DFT results

When LiMgSb [Pnma] is calculated with r2SCAN+rVV10, the formation energy is -0.6 eV per atom.